Calculated properties

formula, system, method, remark, segregation energy from its most stable site in bulk Ru (negative if bound) [eV]
interstitially dissolved carbon at the asymmetric 70° boundary between (10 -6 -4 1) and (8 -6 -2 -9) facing planes in hcp ruthenium, "rank 19 among 94 sites, lowest MLIP energy first, solute density 0.99 nm⁻²", GGA-PBEsol, not checked against measurements, -1.17